CuAsSe [Pnma] | r2SCAN+rVV10 | density: 5.70 g/cm³ | energy above competing phases: -29 meV/atom | cohesive energy: 3.46 eV/atom | states at Fermi level: 0.09 per eV per atom; vs observed: CuAsSe (Pbcn): density 5.5 g/cm³ (single crystal, measured density)
Hf₂₄CsSb₂₀Te₈ [P-6m2] | r2SCAN | density: 8.38 g/cm³ | energy above competing phases: 26 meV/atom | cohesive energy: 4.90 eV/atom | states at Fermi level: 0.39 per eV per atom
tetragonal perovskite SnTiO₃ | r2SCAN | density: 5.37 g/cm³ | cohesive energy: 5.76 eV/atom
Cu₃Mg₂Li [P6₃/mmc] | r2SCAN | density: 4.73 g/cm³ | energy above competing phases: 0 meV/atom | cohesive energy: 2.88 eV/atom | states at Fermi level: 0.29 per eV per atom